Calculated properties

Au6Ag in P4/mmm, Zn substituting for Ag, 1 in 4 by r²SCAN → electronic density of states near the Fermi level (within about 0.4 eV) 0.244 states/eV per atom